Computed values

BaBS3 (P1)
functional: r2SCAN
electron band mass: 1.16 m_e

Ag4RhCu (I422)
functional: HSE06
volume: 17.0 A^3/atom

LaPtInGa2 (F222)
functional: r2SCAN+D3(BJ)
theoretical bandgap: 0.00 eV

Al2PAs (P-4m2), biaxially strained by -2% in the (110) plane
functional: PBEsol
E_strain: 6.627 meV atom⁻¹
average in-plane normal stress (+ tensile, − compressive): -2.493 GPa